Computed values

When the bismuth rhodium sulfide BiRhS in P213, #198 is calculated with r²SCAN+rVV10, the total magnetic moment per atom is 0.00 μ_B/atom.